rhombohedral GeSi$_{3}$ (R3m), -0.8% biaxial strain in the (0001) plane | r2SCAN | V/N 20.4 Å³ per atom
hexagonal ScZr$_{3}$ (P$\bar{6}$m2) | PET-OMat-S (machine-learned potential) | V/N 23.6 Å³ per atom
HfZr2 (P6/mmm), -1.5% biaxial strain in the (0001) plane | PBEsol | V/N 21.3 Å³ per atom
hexagonal TlGaSSe (P6$_{3}$mc) | vdW-DF3-opt2 | V/N 26.0 Å³ per atom
SrLiSi (P63/mmc) | HISS | V/N 24.7 Å³ per atom
rhombohedral GaAl$_{3}$BAs$_{5}$ (R3m), -1.5% biaxial strain in the (0001) plane | PET-OMat-S (machine-learned potential) | V/N 21.2 Å³ per atom
orthorhombic SnV$_{3}$C$_{2}$Ge$_{2}$ (Pmm2) | HSE06 (remark: doubtful: the cell isn't fully relaxed) | V/N 17.4 Å³ per atom
Hf2SeS (Imma) | PET-OMat-S (machine-learned potential) | V/N 19.0 Å³ per atom